| compound | case | theory | remark | result |
|---|---|---|---|---|
| non-crystalline In–Ga–Zn oxide with [In]:[Ga]:[Zn] = 3:1:1 | O atom (neighbours In at 2.09 Å (which has 5 O), In at 2.17 Å (5 O), In at 2.19 Å (5 O); 2.44 Å from the defect) at an O vacancy (charge +2; the missing O was bonded to 4 In; nearest metals In at 2.3 Å, In at 2.4 Å, In at 2.5 Å, In at 2.6 Å and In at 3.6 Å), broadened by 1 eV, energy scale aligned to the experimental peak of ZnO | r²SCAN with half a core hole | such values missed their lab check; a learned potential made the glass | onset of the O K-edge absorption (where the cross-section reaches 0.25 Mb) 530.73 eV; centroid of the O K-edge absorption (over 528 to 548 eV) 537.78 eV; peak energy of the O K-edge absorption (1st of 3 peaks) 533.3 eV; peak energy of the O K-edge absorption (2nd of 3 peaks) 536.6 eV; peak energy of the O K-edge absorption (3rd of 3 peaks) 544.7 eV |
| the gas-phase dissociative electron attachment e⁻ + GeMe2Br2 → GeMe2Br + Br⁻ | - | CCSD(T)//ωB97X-D3(BJ) | not checked against measurements | thermochemical threshold energy at 0 K 0.38 eV |